First-principles data

Within the study of doping limits (r2SCAN, against HSE06's band edges), RbYS2 (R-3m) is found to have a p-type doping limit above the valence-band top of 0.00 eV and a n-type doping limit below the conduction-band bottom of -0.71 eV.
CsNaO16Sr12Tl6 (No. 156) was studied in the study of doping limits (r2SCAN+rVV10, against HSE06's band edges), where its p-type doping limit above the valence-band top equals 1.03 eV, its n-type doping limit below the conduction-band bottom equals 1.01 eV and its lower doping limit equals 1.01 eV.
Within the study of doping limits (r2SCAN, against HSE06's band edges), Ta2O5 (tantalum pentoxide) (No. 141) is found to have a p-type doping limit above the valence-band top of 1.51 eV.
Within the study of doping limits (r2SCAN, against HSE06's band edges), MgGeP2 (I-42d) is found to have a p-type doping limit above the valence-band top of 0.39 eV, a n-type doping limit below the conduction-band bottom of 0.18 eV and a lower doping limit of 0.18 eV.
Cu2O3Si (No. 194) was studied in the study of doping limits (r2SCAN, against HSE06's band edges), where its p-type doping limit above the valence-band top equals -0.50 eV.
Within the study of doping limits (r2SCAN, against HSE06's band edges), As7In8RbTe2 (No. 115) is found to have a p-type doping limit above the valence-band top of 0.04 eV and a n-type doping limit below the conduction-band bottom of -1.02 eV.
Within the study of doping limits (r2SCAN, against HSE06's band edges), MgZn3TeS3 (R3m) is found to have a p-type doping limit above the valence-band top of -1.07 eV and a n-type doping limit below the conduction-band bottom of -0.03 eV.
Within the study of doping limits (r2SCAN, against HSE06's band edges), GaInO6Te (No. 150) is found to have a p-type doping limit above the valence-band top of 1.75 eV and a n-type doping limit below the conduction-band bottom of -1.17 eV.